DFT results

| Formula | Space group | System | Method | Remark | Ionization energy [eV] |
|---|---|---|---|---|---|
| orthorhombic SnGeSeTe | Pmc2$_{1}$ | 2D sheet, 1L | DFT (r2SCAN) | doubtful | 4.24 |